DFT results

A (001)-oriented film of Pt2GeSi (~7 Å thick, indexed on the ordered crystal's axes, outermost Ge replaced by V) was studied in AM05, where its work function equals 4.35 eV.
Within PBE, the (11-20) face of HfWN2 (space group #187) (t_film = 8.8 Å) is found to have a work function of 4.21 eV.
Within PBEsol, Sb at the Ge position in a sheet of GeTe (germanium telluride) (x_Sb = 25%) is found to have a work function of 3.74 eV.
The (100) face of NbMoAs4 (space group #12) (t_film = 4.2 Å) was studied in PBE, where its work function equals 4.23 eV.
The (11-20) face of TaNbC2 (space group #187) (t_film = 5.5 Å) was studied in PBE, where its work function equals 3.98 eV.
The (010) face of β-iron monoboride (space group #62) (t_film = 5.9 Å) was studied in PBE, where its work function equals 4.86 eV. Measurements on FeB (Pnma) find a work function of 3.6 eV.
The (111) face of MoIr3 (space group #221) (t_film = 11.1 Å) was studied in PBEsol, where its work function equals 5.44 eV.
Within PBEsol, the (11-20) face of BaZrO2 (space group #160) (t_film = 7.5 Å) is found to have a work function of 2.27 eV.
The (001) face of marcasite-type chromium diantimonide (t_film = 7.8 Å) was studied in PBEsol (remark: not the ground state), where its work function equals 4.33 eV.
The (11-20) face of IrCu (space group #187) (t_film = 4.0 Å) was studied in PBE, where its work function equals 4.48 eV.
The (11-20) surface of CoNiGe2Si2 (space group R3m) (5.8 Å film) was studied in PBEsol, where its work function equals 4.82 eV.
A (110)-oriented film of TaC (tantalum carbide) (approx. thickness 8 Å, Ti instead of the outermost Ta) was studied in PBEsol, where its work function equals 3.78 eV.
The (110) surface of MnPtSb (space group F-43m) (11.0 Å film) was studied in r2SCAN+rVV10, where its work function equals 4.72 eV.
The (11-20) face of TiSnSe (space group #156) (t_film = 6.7 Å) was studied in PBE, where its work function equals 4.20 eV.
Within SCAN, the (0001) face of hcp cadmium (space group #194) (t_film = 10.6 Å) (remark: doubtful: the k-mesh, or the interpolation on it, may be too coarse) is found to have a work function of 4.01 eV. Experimentally, Cd (A3, P63/mmc) has a work function of 4.1 eV.
Within PBE+D3(BJ), a freestanding sheet of NbSnS2Se2 (space group #8) (1L) (remark: doubtful) is found to have a work function of 5.32 eV.
The (100) face of C11b Ti2Pd (t_film = 7.7 Å) was studied in AM05, where its work function equals 3.08 eV.
Within HSEsol, the (100) face of LaSbOSe2 (space group #129) (t_film = 6.1 Å) is found to have a work function of 4.19 eV.
The (0001) face of VGe2 (vanadium digermanide) (space group #180) (t_film = 10.9 Å) was studied in LDA (remark: doubtful), where its work function equals 4.52 eV.
The (100) face of CoNi2Si6 (space group #71) (t_film = 5.7 Å) was studied in r2SCAN, where its work function equals 5.00 eV.
The (110) surface of IrSn4 (space group Ccce) (8.5 Å film) was studied in RPBE, where its work function equals 4.02 eV.
Within PBEsol, the (110) surface of L10 FePt (space group P4/mmm) (5.7 Å film) is found to have a work function of 5.11 eV.
The (110) face of Fe2CoNi (space group #47) (t_film = 8.2 Å) was studied in PBE, where its work function equals 4.84 eV.
Within revPBE, the (10-10) face of NiAs-type chromium monotelluride (t_film = 14.0 Å) is found to have a work function of 4.29 eV.